DFT results

OsTe2 [Pnnm], (100) surface, 21.1 Å film by MS-PBEl → work function 4.45 eV
BiSrAs(001) surface [Cmcm, orthorhombic], 10.8 Å thick film by HSE → work function 3.71 eV
AgNbZr2, (110)-oriented slab, ~7 Å thick by HSE → work function 4.14 eV
GaHf2N(11-20) surface [R-3m, rhombohedral], 9.5 Å thick film by optB86b-vdW → work function 3.62 eV
WMnNi2 [I4/mmm], (100) surface, 7.1 Å film by r²SCAN → work function 4.40 eV
Ag6Au8Pt(0001) surface [R-3, rhombohedral], 11.6 Å thick film by HSE → work function 4.83 eV
Pd4CaP2(001) surface [P4_2/mnm, tetragonal], 9.2 Å thick film by r²SCAN → work function 4.16 eV
YFe4Ge2, (100) film, about 7 Å thick by r²SCAN (remark: doubtful) → work function 4.52 eV